DFT results

RPBE//rev-vdW-DF2 predicts that the reaction cyclo[C(CH2O)CHCHCHCH]* + O* → cyclo[C(CHO)CHCHCHCH]* + OH* on Rh(100) (remark: not checked against measurements) has a reaction energy at infinite separation of the adsorbed species of -0.38 eV.
RPBE//rev-vdW-DF2 predicts that H2O* dissociation to OH* and H* on Ir(211) with 1.6 preadsorbed methylcyclopentadienyl groups per nm² (surface cell area 1.82 nm²) (remark: not checked against measurements) has a reaction energy at infinite separation of the adsorbed species of -0.68 eV.
r2SCAN+rVV10//rev-vdW-DF2 predicts that the reaction Al(CH3CH(CH2)CH3)(EtCp)* → Al(CH3CH(CH2)CH3)* + (EtCp)* on Al-terminated Ni2Al3(10-11) (remark: this method puts whole depositions too far uphill; an adsorbate's ring lies on the surface, and has nearly left its metal) has a reaction energy at infinite separation of the adsorbed species of -0.96 eV.
rev-vdW-DF2//r2SCAN+rVV10 predicts that the reaction SiH2(NEt2)2 → SiH2(NEt2)* + NEt2* (dissociative adsorption) on pristine α-quartz SiO2(0001) reconstructed to close the surface with siloxane bridges (1.44 nm² supercell) (remark: not checked against measurements; another bond may react more easily; may be largely strain) has a reaction energy relative to the separated reactants of 2.97 eV.